When an isolated neutral Mo–Tc atom pair (head-on impact, CM-frame energies, lowest electronic state obtained) is calculated with scalar-relativistic ωB97M-V (remark: not checked against measurements), the turning-point distance for a collision energy of 1 eV is 1.649 angstrom, the turning-point distance for a collision energy of 3 eV is 1.590 angstrom, the turning-point distance for a collision energy of 10 eV is 1.475 angstrom, the turning-point distance for a collision energy of 30 eV is 1.318 angstrom, the turning-point distance for a collision energy of 100 eV is 1.106 angstrom and the turning-point distance for a collision energy of 300 eV is 0.902 angstrom.

We ran scalar-relativistic ωB97M-V on an isolated pair of neutral Li and W atoms (lowest electronic state found, head-on collision, by centre-of-mass energy) (remark: not checked against measurements; lacks spin-orbit coupling, which matters here) and found that its turning-point distance for a collision energy of 1 eV is 1.749 angstrom, its turning-point distance for a collision energy of 3 eV is 1.579 angstrom, its turning-point distance for a collision energy of 10 eV is 1.246 angstrom, its turning-point distance for a collision energy of 30 eV is 0.996 angstrom and its turning-point distance for a collision energy of 100 eV is 0.741 angstrom.

When an isolated pair of neutral Be and Ca atoms (lowest electronic state found, head-on collision, by centre-of-mass energy) is calculated with scalar-relativistic r2SCAN (remark: not checked against measurements), the turning-point distance for a collision energy of 1 eV is 2.095 angstrom, the turning-point distance for a collision energy of 3 eV is 1.708 angstrom, the turning-point distance for a collision energy of 10 eV is 1.268 angstrom, the turning-point distance for a collision energy of 30 eV is 0.979 angstrom, the turning-point distance for a collision energy of 100 eV is 0.701 angstrom and the turning-point distance for a collision energy of 300 eV is 0.4599 angstrom.

We ran scalar-relativistic CCSD(T) on an isolated neutral N–Hg atom pair (head-on impact, CM-frame energies, lowest electronic state obtained) (remark: not checked against measurements) and found that its turning-point distance for a collision energy of 1 eV is 1.960 angstrom, its turning-point distance for a collision energy of 3 eV is 1.664 angstrom, its turning-point distance for a collision energy of 10 eV is 1.389 angstrom, its turning-point distance for a collision energy of 30 eV is 1.157 angstrom, its turning-point distance for a collision energy of 100 eV is 0.902 angstrom and its turning-point distance for a collision energy of 300 eV is 0.688 angstrom.

We ran scalar-relativistic ωB97M-V on an isolated pair of neutral Na and Ta atoms (lowest electronic state found, head-on collision, by centre-of-mass energy) (remark: not checked against measurements) and found that its turning-point distance for a collision energy of 300 eV is 0.737 angstrom, its turning-point distance for a collision energy of 1000 eV is 0.524 angstrom and its turning-point distance for a collision energy of 3000 eV is 0.3603 angstrom.

When an isolated pair of neutral Cd and Os atoms (lowest electronic state found, head-on collision, by centre-of-mass energy) is calculated with scalar-relativistic r2SCAN (remark: not checked against measurements), the turning-point distance for a collision energy of 300 eV is 0.980 angstrom, the turning-point distance for a collision energy of 1000 eV is 0.741 angstrom and the turning-point distance for a collision energy of 3000 eV is 0.545 angstrom.

When an isolated neutral Sr–Tc atom pair (head-on impact, CM-frame energies, lowest electronic state obtained) is calculated with scalar-relativistic MP2 (remark: not checked against measurements), the turning-point distance for a collision energy of 30 eV is 1.397 angstrom, the turning-point distance for a collision energy of 100 eV is 1.140 angstrom, the turning-point distance for a collision energy of 300 eV is 0.906 angstrom, the turning-point distance for a collision energy of 1000 eV is 0.656 angstrom and the turning-point distance for a collision energy of 3000 eV is 0.4674 angstrom.

When an isolated neutral P–Bi atom pair (head-on impact, CM-frame energies, lowest electronic state obtained) is calculated with scalar-relativistic MP2 (remark: not checked against measurements; lacks spin-orbit coupling, which matters here), the turning-point distance for a collision energy of 1 eV is 1.830 angstrom, the turning-point distance for a collision energy of 3 eV is 1.760 angstrom, the turning-point distance for a collision energy of 10 eV is 1.609 angstrom, the turning-point distance for a collision energy of 30 eV is 1.394 angstrom and the turning-point distance for a collision energy of 100 eV is 1.104 angstrom.

When an isolated pair of neutral Cu and Nb atoms (lowest electronic state found, head-on collision, by centre-of-mass energy) is calculated with scalar-relativistic CCSD(T) (remark: not checked against measurements; less sure, as one determinant describes the pair poorly), the turning-point distance for a collision energy of 30 eV is 1.284 angstrom and the turning-point distance for a collision energy of 100 eV is 1.030 angstrom.

When an isolated neutral Ca–La atom pair (head-on impact, CM-frame energies, lowest electronic state obtained) is calculated with scalar-relativistic ωB97M-V (remark: not checked against measurements), the turning-point distance for a collision energy of 1 eV is 2.439 angstrom, the turning-point distance for a collision energy of 3 eV is 2.123 angstrom, the turning-point distance for a collision energy of 10 eV is 1.801 angstrom, the turning-point distance for a collision energy of 30 eV is 1.487 angstrom, the turning-point distance for a collision energy of 100 eV is 1.148 angstrom and the turning-point distance for a collision energy of 300 eV is 0.868 angstrom.

We ran scalar-relativistic Hartree-Fock on an isolated neutral N–Ge atom pair (head-on impact, CM-frame energies, lowest electronic state obtained) (remark: not checked against measurements) and found that its turning-point distance for a collision energy of 1 eV is 1.462 angstrom, its turning-point distance for a collision energy of 3 eV is 1.367 angstrom, its turning-point distance for a collision energy of 10 eV is 1.212 angstrom, its turning-point distance for a collision energy of 30 eV is 1.029 angstrom, its turning-point distance for a collision energy of 100 eV is 0.788 angstrom and its turning-point distance for a collision energy of 300 eV is 0.570 angstrom.

When an isolated neutral Na–Cl atom pair (head-on impact, CM-frame energies, lowest electronic state obtained) is calculated with scalar-relativistic CCSD(T) (remark: not checked against measurements), the turning-point distance for a collision energy of 1 eV is 1.648 angstrom, the turning-point distance for a collision energy of 3 eV is 1.571 angstrom, the turning-point distance for a collision energy of 10 eV is 1.396 angstrom, the turning-point distance for a collision energy of 30 eV is 1.122 angstrom, the turning-point distance for a collision energy of 100 eV is 0.811 angstrom and the turning-point distance for a collision energy of 300 eV is 0.595 angstrom.

We ran scalar-relativistic CCSD(T) on an isolated neutral Br–Zr atom pair (head-on impact, CM-frame energies, lowest electronic state obtained) (remark: not checked against measurements) and found that its turning-point distance for a collision energy of 10 eV is 1.652 angstrom, its turning-point distance for a collision energy of 30 eV is 1.438 angstrom, its turning-point distance for a collision energy of 100 eV is 1.149 angstrom, its turning-point distance for a collision energy of 300 eV is 0.879 angstrom, its turning-point distance for a collision energy of 1000 eV is 0.628 angstrom and its turning-point distance for a collision energy of 3000 eV is 0.4496 angstrom.

We ran scalar-relativistic MP2 on an isolated pair of neutral Li and B atoms (lowest electronic state found, head-on collision, by centre-of-mass energy) (remark: not checked against measurements) and found that its turning-point distance for a collision energy of 1 eV is 1.421 angstrom, its turning-point distance for a collision energy of 3 eV is 1.249 angstrom, its turning-point distance for a collision energy of 10 eV is 0.941 angstrom, its turning-point distance for a collision energy of 30 eV is 0.638 angstrom, its turning-point distance for a collision energy of 100 eV is 0.4123 angstrom and its turning-point distance for a collision energy of 300 eV is 0.253 angstrom.

When an isolated pair of neutral Ca and Mn atoms (lowest electronic state found, head-on collision, by centre-of-mass energy) is calculated with scalar-relativistic CCSD(T) (remark: not checked against measurements), the turning-point distance for a collision energy of 10 eV is 1.471 angstrom, the turning-point distance for a collision energy of 30 eV is 1.190 angstrom, the turning-point distance for a collision energy of 100 eV is 0.913 angstrom, the turning-point distance for a collision energy of 300 eV is 0.695 angstrom, the turning-point distance for a collision energy of 1000 eV is 0.4943 angstrom and the turning-point distance for a collision energy of 3000 eV is 0.3304 angstrom.

When an isolated neutral Cu–Os atom pair (head-on impact, CM-frame energies, lowest electronic state obtained) is calculated with scalar-relativistic MP2 (remark: not checked against measurements; lacks spin-orbit coupling, which matters here), the turning-point distance for a collision energy of 1 eV is 1.865 angstrom, the turning-point distance for a collision energy of 30 eV is 1.332 angstrom and the turning-point distance for a collision energy of 100 eV is 1.086 angstrom.